Within r2SCAN, Ba2UCdO6 (Fm-3m) (remark: doubtful) is found to have a harmonic average of the effective mass of holes over crystal directions of 1.166 m0.
Within r2SCAN, In3Se (Imm2) is found to have a N(E) within ~0.2 eV of E_F of 0.312 states/eV per atom and an average Fermi velocity of 9.213 10⁵ m/s.
FeCo2Zn (Fm-3m) was studied in HSE06, where its enthalpy of formation equals -0.2 eV per atom.
Within GFN1-xTB (tight binding), GaAl3P3Bi (R3m) is found to have a bulk modulus K of 57 GPa.